First-principles data

CoPt (space group P-3m1, #164), cell parameters taken from CoNi
functional: r2SCAN
mean NN distance: 2.347 Å
average distance from the Pt site to its 12 nearest neighbors: 2.527 Å

CaZrPb2O6 (space group P4mm), on the lattice of CaTiPb2O6
functional: r2SCAN
mean NN distance: 2.103 Å
mean first-shell distance at the Zr site: 1.920 Å

ordered Ti<sub>0.8</sub>Zr<sub>0.2</sub>S<sub>2</sub> (space group P-3m1, #164), cell parameters taken from Ti<sub>4</sub>ZrSe<sub>10</sub>
functional: r2SCAN+D3(BJ)
mean NN distance: 2.484 Å
average distance from the S site to its 3 nearest neighbors: 2.484 Å

Cr<sub>2</sub>MoTe<sub>6</sub> (space group C2/m, #12), cell parameters taken from V<sub>2</sub>MoTe<sub>6</sub>
functional: r2SCAN+rVV10
remark: doubtful
mean NN distance: 2.669 Å
average distance from the Cr site to its 8 nearest neighbors: 2.863 Å

PtAg<sub>3</sub>Cu<sub>4</sub> (space group Pmm2, #25), (010) biaxial strain, ε<sub>∥</sub> = +1.5%, ε<sub>⊥</sub> = 0
functional: r2SCAN
mean NN distance: 2.668 Å
shortest center-to-vertex distance in the Pt coordination polyhedron: 2.640 Å
distance from Pt to its farthest first-shell neighbor: 2.865 Å

LiLa<sub>2</sub>RuO<sub>6</sub> (space group P2<sub>1</sub>/c, #14), (001) biaxial strain, ε<sub>∥</sub> = +2.4%, ε<sub>⊥</sub> = 0
functional: r2SCAN
mean NN distance: 2.074 Å
shortest center-to-vertex distance in the La coordination polyhedron: 2.432 Å
distance from La to its farthest first-shell neighbor: 2.761 Å

SrAuSi2 (space group Cmcm), on the lattice of SrPdSi2
functional: r2SCAN
mean NN distance: 2.648 Å
average distance from the Au site to its 5 nearest neighbors: 2.517 Å

RuGaCl6 (space group R-3), +3% biaxial strain in the (0001) plane, other dimensions held
functional: HSE06
mean NN distance: 2.388 Å
shortest center-to-vertex distance in the Ga coordination polyhedron: 2.416 Å
distance from Ga to its farthest first-shell neighbor: 2.416 Å